| crystal | space group | method | result |
|---|---|---|---|
| Rb2CdGeI6 | R-3, #148 | r2SCAN+rVV10 | field gradient Vzz (Ge) 0.35 ×10²¹ V/m²; field gradient's asymmetry (Ge) 0.00; quadrupole coupling size (Ge) 1.64 MHz; highest NQR line (Ge) 0.274 MHz; field gradient Vzz (I) 42.3 ×10²¹ V/m²; field gradient's asymmetry (I) 0.05 |
| Ta5GaGe2 | I4/mcm, #140 | r2SCAN | field gradient Vzz (Ga) 3.25 ×10²¹ V/m²; field gradient's asymmetry (Ga) 0.00; quadrupole coupling size (Ga) 13.4 MHz; highest NQR line (Ga) 6.71 MHz; field gradient Vzz (Ge) 8.32 ×10²¹ V/m²; field gradient's asymmetry (Ge) 0.50 |
| CoPdRhS4 | Imma, #74 | r2SCAN | field gradient Vzz (Co) -3.24 ×10²¹ V/m²; field gradient's asymmetry (Co) 0.62; quadrupole coupling size (Co) 32.9 MHz; highest NQR line (Co) 6.76 MHz; field gradient Vzz (Rh) -1.78 ×10²¹ V/m²; field gradient's asymmetry (Rh) 0.24 |
| K2BaNb2O7 | I4/mmm, #139 | r2SCAN | field gradient Vzz (K) -0.35 ×10²¹ V/m²; field gradient's asymmetry (K) 0.00; quadrupole coupling size (K) 0.505 MHz; highest NQR line (K) 0.253 MHz; field gradient Vzz (Ba) 2.94 ×10²¹ V/m²; field gradient's asymmetry (Ba) 0.00 |
| GdFeON | Pca2_1, #29 | r2SCAN | field gradient Vzz (Gd) -15.5 ×10²¹ V/m²; field gradient's asymmetry (Gd) 0.53; quadrupole coupling size (Gd) 475 MHz; highest NQR line (Gd) 248 MHz; field gradient Vzz (Fe) 6.61 ×10²¹ V/m²; field gradient's asymmetry (Fe) 0.98 |
| ZrNi2B2 | Cmc2_1, #36 | r2SCAN | field gradient Vzz (Zr) 1.97 ×10²¹ V/m²; field gradient's asymmetry (Zr) 0.81; quadrupole coupling size (Zr) 8.40 MHz; highest NQR line (Zr) 2.29 MHz |
| CaCu2S2 | P-3m1, #164 | r2SCAN | field gradient Vzz (Ca) -0.24 ×10²¹ V/m²; field gradient's asymmetry (Ca) 0.00; quadrupole coupling size (Ca) 0.238 MHz; highest NQR line (Ca) 0.051 MHz; field gradient Vzz (Cu) 1.01 ×10²¹ V/m²; field gradient's asymmetry (Cu) 0.00 |
| LaCo2B6 | Immm, #71 | r2SCAN | field gradient Vzz (La) 15.7 ×10²¹ V/m²; field gradient's asymmetry (La) 0.20; quadrupole coupling size (La) 78.4 MHz; highest NQR line (La) 16.7 MHz; field gradient Vzz (Co) -1.10 ×10²¹ V/m²; field gradient's asymmetry (Co) 0.08 |